At the harmonic transition-state theory on r2SCAN+rVV10//rev-vdW-DF2 level, the dissociation of adsorbed HCOOH into adsorbed CHOH and O on F-precovered Mo(110) (7.1 F atoms per nm²) (simulation cell of 1.12 nm² in the surface plane) (remark: the same calculation in rev-vdW-DF2 missed its lab check on clean surfaces' barriers; the barrier may be too high, as the path starts above the reactants' lowest state; the layer rearranges into a higher form than its reference, and a lower one may exist; any barrier to entering the layer is left out) shows a log10 of the reaction probability per collision from the gas (300 °C, if the layer doesn't block it) of 0.0.